Computed values

When (CH3)2NNH2* → CH3N(CH2)NH2* + H* on Mo(110) precovered with 10.7 CO/nm² (surface cell area 1.12 nm²) is calculated with harmonic transition-state theory on rev-vdW-DF2 (remark: this method missed its lab check on clean surfaces' barriers; the barrier may be too high, as the path starts above the reactants' lowest state; any barrier to entering the layer is left out; may be too fast, as any rise to the separated fragments isn't counted; further bonds break past the saddle), the log10(s_r) at 300 °C, with s_r the reactive sticking coefficient without blocking by the layer is -4.5.
When the surface reaction RuCl2(CO)3_ads → RuCl2(CO)2_ads + CO_ads on Ru(0001) with a Cl precoverage of 3.9 × 10¹⁴ atoms/cm² (surface cell area 1.02 nm²) is calculated with harmonic transition-state theory on RPBE//rev-vdW-DF2 (remark: the saddle has no imaginary mode on a rigid slab; the layer rearranges into a higher form than its reference, and a lower one may exist; any barrier to entering the layer is left out; may be too fast, as any rise to the separated fragments isn't counted), the log10(s_r) at 300 °C, with s_r the reactive sticking coefficient without blocking by the layer is 0.0.
When the reaction Rh(acac)(cod)* → Rh(CH3C(O)CHC(CH2)O)(cod)* + H* on Rh(211) precovered with 1.1 acac per nm² (1.78 nm² cell, acac: acetylacetonate, cod: 1,5-cyclooctadiene) is calculated with harmonic transition-state theory on RPBE//rev-vdW-DF2 (remark: may be too fast, as any rise to the separated fragments isn't counted), the log10(s_r) at 300 °C, with s_r the reactive sticking coefficient without blocking by the layer is -12.7.
We ran harmonic transition-state theory on RPBE//rev-vdW-DF2 on the reaction Co(iPr-amd)2* → Co(iPr-amd)* + iPr-amd* on Si-terminated CoSi2(111) precovered with 0.7 iPr-amd per nm² (1.49 nm² cell, iPr-amd: N,N'-diisopropylacetamidinate) (remark: a lower path may have been missed; only an estimate, as no saddle converged; may be too fast, as any rise to the separated fragments isn't counted; may be bound too weakly, as this method favours another spin) and found that its log10(s_r) at 300 °C, with s_r the reactive sticking coefficient without blocking by the layer is -48.6.
We ran harmonic transition-state theory on rev-vdW-DF2 on the reaction Ir(cod)(Cp)* → Ir(cod)* + (Cp)* on Ir(111) precovered with 7.4 O per nm² (1.61 nm² cell, cod: 1,5-cyclooctadiene) (remark: this method missed its lab check on clean surfaces' barriers; any barrier to entering the layer is left out; DFT didn't follow the whole path; may be too fast, as any rise to the separated fragments isn't counted) and found that its log10(s_r) at 300 °C, with s_r the reactive sticking coefficient without blocking by the layer is -7.6.
When the splitting of H2* into 2 H* on Si-terminated tetragonal WSi2(112) with Cl precoverage of 9.6 per nm² (surface cell area 1.24 nm²) is calculated with harmonic transition-state theory on rev-vdW-DF2 (remark: this method missed its lab check on clean surfaces' barriers; the barrier may be far too high, as the path may not begin at the reactant's lowest pose; the saddle has no imaginary mode on a rigid slab; the surface itself rearranges; counts from the reactant's rearranged layer; the search may have missed a lower arrangement of the layer; may include a further rebuilding of the surface; DFT didn't follow the whole path), the log10(s_r) at 300 °C, with s_r the reactive sticking coefficient without blocking by the layer is -7.4.
When Al(CH3)2Cl* dissociation to Al(CH3)2* and Cl* on the Al/Ir-terminated IrAl(110) surface at a preadsorbed PF3 coverage of 2.9 nm⁻² (surface cell area 1.02 nm²) is calculated with harmonic transition-state theory on optB88-vdW//rev-vdW-DF2 (remark: the same calculation in rev-vdW-DF2 missed its lab check on clean surfaces' barriers; no saddle was found on the path; may be too fast, as any rise to the separated fragments isn't counted), the log10(s_r) at 300 °C, with s_r the reactive sticking coefficient without blocking by the layer is 0.0.
When the reaction SiH3CH3* → SiH2CH3* + H* on Si-terminated MnP-type RhSi(011) (axes b < a < c) precovered with 8.8 CH3 per nm² (surface cell area 1.58 nm²) is calculated with harmonic transition-state theory on RPBE//rev-vdW-DF2 (remark: the layer has a lower arrangement that the search missed; the barrier may be too high, as the path starts above the reactants' lowest state; counts from the reactant's rearranged layer; the top may be too high, as its layer is in a higher form than the reactant's; the search may have missed a lower arrangement of the layer), the log10(s_r) at 300 °C, with s_r the reactive sticking coefficient without blocking by the layer is -25.6.
When the reaction TiCpCl3* → TiCpCl2* + Cl* on Si-terminated C54-TiSi2(111) precovered with 5.1 I per nm² (surface cell area 1.36 nm²) is calculated with harmonic transition-state theory on rev-vdW-DF2 (remark: this method missed its lab check on clean surfaces' barriers; any barrier to entering the layer is left out; may be too fast, as any rise to the separated fragments isn't counted), the log10(s_r) at 300 °C, with s_r the reactive sticking coefficient without blocking by the layer is -5.8.